DFT results

Compound	Symmetry	Case	Method	Remark	Result
Li4Pb2S5O	Cm	-	PBEsol	doubtful	reciprocal of the direction-averaged inverse hole effective mass 1.383 m_0
In₂YNaI₆	R3, #146	-	PBEsol	-	reciprocal of the direction-averaged inverse hole effective mass 1.383 m_0; GH 3.56 GPa; VRH-averaged elastic modulus E 9.86 GPa; elastic modulus C11 21.55 GPa; elastic modulus C12 16.48 GPa
SiGe₇	P4̄m2, #115	at 3 gigapascals	r2SCAN	-	reciprocal of the direction-averaged inverse hole effective mass 0.104 m_0
VNa₂AgSe₄	I4̄2m, #121	-	r2SCAN	-	reciprocal of the direction-averaged inverse hole effective mass 0.717 m_0